Calculated properties

## Si(100)(2×1)-H, one H atop each dimer atom, etch step H2O2(g) → H2O (near the surface, with no covalent bond to it) + O (on its neighbour Si and a further Si), with the surface's Si-Si parted (the first reaction of H2O2 near the Si-Si back bond of (*Si)2(*SiH)SiH), cell area 1.18 nm²
r²SCAN+rVV10 results
ΔZPE of activation from the adsorbed state: -0.05 eV
zero-point vibrational energy correction to the TS energy, with separated reactants as the zero of energy: -0.02 eV
zero-point energy change upon adsorption prior to reaction: 0.03 eV
change in zero-point energy from the separated reactants to the product: 0.05 eV